First-principles data

| compound | space group | case | theory | remark | result |
|---|---|---|---|---|---|
| Fe2TaZr | P4/mmm, No. 123 | - | LDA (VWN) | - | N(E) within ~0.2 eV of EF 0.796 states/eV per atom; average band velocity magnitude at EF 2.965 10⁵ m/s; largest on-site spin moment 0.686 μ_B |
| Pd2BaP2 | I4/mmm, No. 139 | - | r2SCAN | - | electrical resistivity at 300 K 72 μΩ-cm |
| L12 Cu3Al | - | - | rVV10 | - | lowest zone-centre optic mode frequency (negative when imaginary) 153.1 1/cm |
| B5PAsSb3 | R3m, No. 160 | -0.75% biaxial strain in the (10-10) plane | r2SCAN | - | strain energy per atom 1.700 meV/atom; mean in-plane normal stress in the tension-positive convention -2.314 GPa |
| CaBaPI | R3m, No. 160 | - | PBEsol | - | cell volume per atom 33 Å³/atom |
| Ti2Ge | P63/mmc, No. 194 | - | LDA | - | ΔHf -0.7 eV per atom |
| rock-salt HfC | Fm-3m | +1.5% uniaxial strain along [110] | HSE06 | without LO-TO splitting | highest optical phonon frequency at Γ 432 1/cm |
| PtZrHfTeS5 | Cm, No. 8 | - | r2SCAN+rVV10 | - | cell volume per atom 23 Å³/atom |
| HfLaSbO6 | P312, No. 149 | - | HSE06 | - | calculated minimum vertical band gap 5.248 eV |
| Cu2Ru | P-3m1, No. 164 | - | HSE06 | without LO-TO splitting | highest optical phonon frequency at Γ 223 1/cm |
| Al3Au4Hf | P4/mmm, No. 123 | - | HISS | - | N(E) within ~0.2 eV of EF 0.198 states/eV per atom |
| AlB2-type VB2 | P6/mmm | +1.5% uniaxial strain along [0001] | N12 | - | lowest zone-centre optic mode frequency (negative when imaginary) 488.9 1/cm |
| Pd2LaSi | R-3m, No. 166 | on the lattice of LaPd2Ga | TM | - | calculated Eg 0.0 eV |
| Ga4Pb | I4/m | on the lattice of Al4Pb | PBEsol+D3(BJ) | - | N(E) within ~0.2 eV of EF 0.407 states/eV per atom |
| C40 VSi2 | P6222, No. 180 | +0.75% shear strain between [11-20] and [1-100] | r2SCAN | - | lowest zone-centre optic mode frequency (negative when imaginary) 158.5 1/cm |
| Hf4C2SbTe | P-6m2, No. 187 | - | PBEsol | - | K0 156 GPa |